Crystal, Symmetry, System, Method, Remark, Formation energy [eV]
Bi2Se, P-3m1, "neutral Bi vacancy (site 2 of 4), 36-atom cell, Se-rich", DFT-LDA, -, 1.72
In2AlP2As, "P3m1, no. 156", "neutral Al-on-As antisite, supercell size: 24 atoms, reference: pure elements", DFT (PBE), doubtful, 1.84
GaBSb2, "R3m, no. 160", "neutral Sb vacancy (next to 3 B and 1 Ga), supercell size: 28 atoms, reference: pure elements", r2SCAN meta-GGA, doubtful, 1.11
NaMgBO3, C2/c, "neutral O vacancy (5-fold site), 36-atom cell, from the pure elements", r2SCAN meta-GGA, -, 6.80
CdSiMoO6, "P312, no. 149", "neutral Si interstitial, supercell size: 27 atoms, reference: pure elements", DFT (PBEsol), doubtful, -1.83
B27 TiSi, -, "neutral Ti vacancy, 32-atom supercell, Si-rich conditions", r2SCAN meta-GGA, -, 1.87
Bi2InSbTe3Se3, -, "neutral Sb-on-Bi antisite (next to 4 Se and 2 Te) in a sheet, supercell size: 20 atoms, reference: pure elements", PBE+D3(BJ), doubtful: it includes the strain energy of another functional's geometry, 0.33
AlH3, Pnnm, "neutral Al vacancy (site 1 of 2), 48-atom cell, H-rich", DFT (PBEsol), doubtful: it includes the strain energy of another functional's geometry, 3.81